Simulation summary

DFT-HSE06 gives Al on Y's site next to interstitial H in cubic Y2O3 [Ia-3] (charge 0, spin 1/2, on the Y site with 6 O at a mean 2.28 Å, about C1 symmetry, nucleus: O with 1 H at 1.90 Å and 3 Y at 2.19 to 2.21 Å, 1.9 Å from the atom with the most spin) (remark: this charge is never the stable one) a net p-electron spin within the atom's projector augmented-wave sphere of 0.225 electrons. rev-vdW-DF2 gives CH3 adsorbed on CO-precovered Ir(111) with 7.8 CO per nm² (surface cell area 1.03 nm²) (remark: the layer rearranges into a higher form than its reference, and a lower one may exist) a q_ads (Bader) of -0.09 e, a ΔΦ (after minus before adsorption) of -0.11 eV and a highest harmonic vibrational frequency of the adsorbate of 3032 cm-1. LAK on r2SCAN geometries gives an In atom (bonded to 6 O; 3.06 Å from the defect) at interstitial H (charge -1; as a hydroxyl; nearest metals Zn at 2.5 Å, In at 2.8 Å, In at 3.0 Å, In at 3.1 Å and Zn at 3.2 Å) in amorphous phase of In-Ga-Zn-O with 2:1:2 cation stoichiometry (remark: such values missed their lab check, which had only other elements; a learned potential made the glass; metals trap two of the electrons, and in HSE06 such forms are almost never as stable as charge +1) a ¹¹⁵In quadrupole coupling C_Q (eQV_zz/h) of 194 MHz. DFT-HSE06 gives Y_{Hf}-C_{O} in ordered Hf0.5Zr0.5O2 [Pc] (alloy with ordered site occupancies, energetically preferred defect structure taken separately for each charge) (remark: the pair may not be bound; the supercell may bias an open shell's anisotropy; its two charges lie on unlike sites or axes; a charge isn't stable at this strain; not checked against measurements) a (-1/-2) charge transition level above the VBM at +2% biaxial strain in the (001) plane of 3.151 eV. r2SCAN+rVV10 gives the etch step (*F)2GaF2 → the surface without it + GaF3(g) (GaF3 leaving; once the site has reacted with 3 F2) on adsorbate-free GaSb(110) (1.58 nm² surface cell) (remark: not checked against measurements; other bonds change too; the products lie above the transition state; the saddle covers only part of the step) a kinetic barrier of 0.49 eV and a max_(i<j) (Ej − Ei) along the reaction path, including desorption of 1.96 eV. DFT-HSE06 gives Va_{Zn}-Li_{Zn} in wurtzite ZnO (charge -1, spin 1, about C1 symmetry, nucleus: Zn with 4 O at 1.95 to 1.97 Å, 1.97 Å from the atom with the most spin, the higher in isotropic coupling's size of 2 such) (remark: the isotropic part lacks core polarization) a ⁶⁷Zn Fermi contact parameter a of -10.3 MHz and an axial component (A∥ − A_iso)/2 of the ⁶⁷Zn hyperfine tensor of -0.87 MHz. ωB97M-V/C-PCM//B3LYP-D4 predicts that the wet-etch step in which HCl in water breaks the Al-As bond of the AlAs cluster model AlCl2(H2O)-AsH2 (3 more waters included explicitly, 1 mol dm⁻³ etchant with its components already associated, metal first takes up the new ligand) (remark: this method missed its lab check; the metal has fewer neighbors than in many solids, so may react far more easily than its film; the metal may hold too few waters; ωB97M-V's barriers on metals are below measured ones) has a Gibbs energy of activation at 25 °C taken as the largest increase from the reactants or any preceding minimum of 45.6 kJ mol⁻¹ and a lg(k/s⁻¹) per bond from Eyring theory at 25 °C and c(preassociated etchant) = 1 mol/L of 4.8. r2SCAN-D4//ωB97X-D3(BJ) gives the gas-phase dissociation IrCp(vtms) → IrCp + SiMe3(vinyl) (vtms: vinyltrimethylsilane) (remark: not checked against measurements) a bond strength (BDE, 0 K) of 3.47 eV. r2SCAN+rVV10 gives one Ar atom in Na2Si2O5 in the amorphous state (at rest in the deepest energy well of a single cell, centered 2.35 Å from the closest atom of the undisturbed matrix, with a closest contact of 2.73 Å between Ar and Na) (remark: a learned potential made the glass) a highest harmonic frequency of the guest (host atoms fixed) of 160 cm-1, a 2nd highest harmonic frequency of the guest (host atoms fixed) of 130 cm-1 and a 3rd highest harmonic vibrational wavenumber of the guest in the rigid glass of 90 cm-1. HISS gives W-on-Hf substitution near the interface between an amorphous HfO2 overlayer and a WSe2 monolayer (z = 1.8 Å into a-HfO2 (z = 0 at interface 1), bonding neighbors: 5 O) (remark: one site in one model; shallow levels aren't counted; includes a wider rearrangement of the stack) a stable charge state with the Fermi level at the VBM of monolayer WSe2 of 2 e and a lowest-energy charge state when the Fermi level is at the conduction band edge of the WSe2 monolayer of 0.00 e. optB88-vdW//rev-vdW-DF2 gives HCHO(ads) → CH2(ads) + O(ads) on CoSi2(110) with mixed Co/Si termination (remark: not checked against measurements) a reaction energy for separately adsorbed reactants and products of -1.32 eV. DFT-r2SCAN gives P_{Si}-F_{O} in ZrSiO4 [I41/amd] (charge state 0) an atoms-in-molecules (AIM) charge of one silicon atom 3.6 Å from the defect's center of 3.14 e, an atoms-in-molecules (AIM) charge of one oxygen atom 3.7 Å from the defect's center of -1.44 e, a mean QTAIM charge q(O) of 3 atoms 3.8 Å from the centre of the defect of -1.47 e, a mean QTAIM charge q(O) of 2 atoms 5.3 Å from the centre of the defect of -1.46 e and an atoms-in-molecules (AIM) charge of one zirconium atom 5.8 Å from the defect's center of 2.74 e. DFT-r2SCAN predicts that a free-standing 0.69 nm thick (100) film of niobium arsenide (NbAs) [I41md] (thickness: 4 atomic layers, top-side adsorbate: ordered Cl at 2.4 atoms/nm², temperature: 300 K, transport direction: [010]) (remark: not checked against measurements; a slightly lower magnetic state may exist) has a ballistic conductance per unit width of 2.74 G₀/nm, a ballistic electrical conductance divided by cross-section area of 0.306 ×10¹⁵ S/m², an area-normalized ballistic conductance relative to bulk of 6.07 and a σ/σ_bulk in the constant relaxation time approximation with τ = τ_bulk of 2.82. a mean-field microkinetic model on optB88-vdW//rev-vdW-DF2 (worse than guessing on published processes) gives thermal ALD growth of ScSi on Sc,Si-terminated ScSi (010) (c < a < b) with ScBr3 as the first reactant and SiH3N(CH3)2 as the second (doses: 10 Pa for 2 s then 100 Pa for 10 s, with 5 s purges) (remark: this model missed its lab check; the model has no silicide that is richer in Si; no growth of ScSi, with solid SiC favoured; that may be false, as this functional puts deposition too far uphill) a net Sc gain per ALD cycle at a substrate temperature of 400 °C of 0.00 atoms/nm². PBEsol ΔSCF on r2SCAN+rVV10 geometries gives a C atom (in C8H21N2Si; bonded to H, N and C, and to 2 W of the surface) of reacted SiH2(NEt2)2 (split into C8H21N2Si (on W) and H (on W)) on bare W(110) (coverage 0.67 per nm²) (remark: not checked against measurements; other products may be lower) a core-level C 1s binding-energy shift (relative to C bonded to 2 H, N and C in gaseous SiH2(NEt2)2, after adding the adsorbate-free surface's work function) of -0.67 eV. r2SCAN-D4//ωB97X-D3(BJ) predicts that TaI5 + GeH2 → Ta(GeH2I)I4 (insertion, gas phase) (remark: the same calculation in ωB97M-V missed its lab check on transition metals' reaction enthalpies; the bond is only partly broken in the product) has a ΔrH(298 K) of -183.2 kJ mol⁻¹. DFT-r2SCAN predicts that a Pt_{i} center in α-Al2O3 (total magnetization (μB): 1 for q = -1, 0 for q = -2, metastable minimum for q = -1) (remark: one charge is never the lowest (negative U); such energies were too low in their lab check) has a photon energy of vertical emission on electron capture at charge -1, if radiative of 1.03 eV, a vertical absorption energy for exciting an electron from the defect at charge -2 to the conduction band of 5.14 eV, a vertical optical emission energy, defect to valence band, charge -2 before capture of 2.01 eV and a vertical photoionization energy for hole emission from charge state -1 of 6.12 eV. r2SCAN+rVV10 gives Ruddlesden-Popper Sr4Hf3O10 ((001) film at -2% biaxial strain, space group P21/c) (remark: not checked against measurements; the Ruddlesden-Popper cell can't hold tilts that may lower it) an effective number of nearest neighbors around Hf of 6, a maximum atomic displacement of Hf relative to its ideal position of 0.07 angstrom and a maximum atomic displacement of O relative to its ideal position of 0.47 angstrom. optB88-vdW//rev-vdW-DF2 predicts that an adlayer of CHC on Al-terminated D023-ZrAl3(110) (1.47 nm² cell) (remark: not checked against measurements) has an average formation energy per adsorbate at a coverage of 0.7 nm⁻², relative to gas-phase CH4 and H2 of 3.01 eV, an average formation energy per adsorbate at a coverage of 2.7 nm⁻², relative to gas-phase CH4 and H2 of 2.87 eV and an average formation energy per adsorbate at a coverage of 4.1 nm⁻², relative to gas-phase CH4 and H2 of 2.87 eV. DFT-r2SCAN gives As on Si's site next to Mg on Si's site in 4H-SiC [P63mc] (4H polytype, charge -1, C1 symmetry, local vibrational mode: the 5th highest of 5, mostly of atoms other than the defect's Mg, in a phonon gap) (remark: its lab check passed, but had no case like this; the structure may be metastable in r2SCAN) a mode frequency (harmonic) of 680 cm-1, a harmonic mode frequency ω (defect Mg as ²⁶Mg instead of ²⁴Mg) of 678 cm-1 and an ω_harm (one ¹²C → ¹³C, 2.09 Å from defect Mg) of 661 cm-1. a mean-field microkinetic model on optB88-vdW//rev-vdW-DF2 (worse than guessing on published processes) gives three-step thermal ALD of Mo5Si3 with MoF6, SiHCl3 and H2 pulses, in that order, on Si-terminated Mo5Si3(110) (doses: 10 Pa for 2 s then 100 Pa for 10 s then 100 Pa for 10 s, with 5 s purges) (remark: this model missed its lab check; saturation is unsure, as dense layers rebuild the surface; no growth of Mo5Si3; that may be false, as this functional puts deposition too far uphill) a net Mo gain per ALD cycle at a substrate temperature of 300 °C of 0.00 atoms/nm², a net Si gain per ALD cycle at a substrate temperature of 300 °C of 0.00 atoms/nm², a net Mo gain per ALD cycle at a substrate temperature of 400 °C of 0.017 atoms/nm² and a net Si gain per ALD cycle at a substrate temperature of 400 °C of 0.00 atoms/nm². DFT-r2SCAN predicts that an In atom (with a share of the trapped electrons; neighbours O at 2.09, 2.15, 2.16 and 2.27 Å; nearest metal In at 2.87 Å; 1.8 Å from the defect) at an O vacancy (charge 0; the missing O was bonded to 3 In and 1 Ga; nearest metals In at 1.8 Å, In at 2.0 Å, Ga at 2.1 Å, In at 2.7 Å and Ga at 3.7 Å) in amorphous In-Ga-O with In:Ga = 3:1 (remark: such values missed their lab check, which had only other elements; a learned potential made the glass; it may ionize in a larger cell) has a ¹¹⁵In quadrupole coupling C_Q (eQV_zz/h) of 154 MHz and an electric field gradient asymmetry parameter of 0.73. ωB97X-D3(BJ) gives gaseous ScCl2(NEt2)⁻ (doublet, anion of: dichloro(diethylamido)scandium) a zero-point energy of 3.800 eV. PBEsol on HSE06 geometries gives an O vacancy with added 2 H (charge +4; 0.3 Å into the amorphous In3GaZn2O8 from the interface; nearest its centre are O at 1.1 Å, Zn at 1.3 Å and H at 2.4 Å) in a stack of amorphous HfO2 on an amorphous In3GaZn2O8 substrate (remark: atoms' shifts narrowly missed their lab check; one small model of the interface; includes a wider rearrangement of the stack; the passivant doesn't stay bonded at the defect) a defect-induced O 1s core-level binding-energy shift without final-state effects, for an individual atom 4.0 Å from the defect centre of 0.94 eV, a defect-induced Zn 2p core-level binding-energy shift without final-state effects, for an individual atom 4.0 Å from the defect centre of 0.79 eV, a defect-induced O 1s core-level binding-energy shift without final-state effects, for an individual atom 4.3 Å from the defect centre of 0.43 eV, a defect-induced In 3d core-level binding-energy shift without final-state effects, for an individual atom 4.4 Å from the defect centre of 0.63 eV, a defect-induced O 1s core-level binding-energy shift without final-state effects, for an individual atom 4.4 Å from the defect centre of 0.57 eV and a defect-induced Zn 2p core-level binding-energy shift without final-state effects, for an individual atom 4.6 Å from the defect centre of 0.45 eV.